Formula  Symmetry  Case  Theory  Remark  Magnetic moment per atom [μ_B/atom]
monoclinic KMnF$_{4}$ (010)  #14  3.8 Å slab  HSE06 hybrid DFT  -  0.67
monoclinic NbFe$_{2}$Te$_{3}$  #11  -  DFT-LDA  -  0.71
Ta5Mn4Fe  P4/mmm  (101) surface, 8.9 Å film  r2SCAN meta-GGA  -  0.60
tetragonal CoCu$_{2}$ (001)  #139  16.5 Å slab  DFT (PBEsol)  -  0.54
Fe2Al  I4/mmm  (110) surface, 10.1 Å film  HISS  -  1.93
trigonal CrTiHfN$_{3}$ (11$\bar{2}$0)  #156  7.7 Å slab  DFT (PBEsol)  not the ground state  0.42
hexagonal Fe$_{3}$As (0001)  #194  8.4 Å slab  BEEF-vdW  -  1.89
monoclinic CaCoTeO$_{5}$ (010)  #15  9.2 Å slab  HSE06 hybrid DFT  -  0.38
Fe5Al6  Immm  -  mBEEF  -  0.67
Ti4VGe3  I4/mcm  (100) surface, 9.9 Å film  DFT (PBEsol)  -  0.20
trigonal Co$_{3}$Pt$_{2}$NiSi$_{3}$ (11$\bar{2}$0)  #156  7.6 Å slab  DFT (PBEsol)  -  0.16
rhombohedral La$_{2}$ZnCrO$_{6}$ (11$\bar{2}$0)  #148  11.1 Å slab  HSE06 hybrid DFT  -  0.20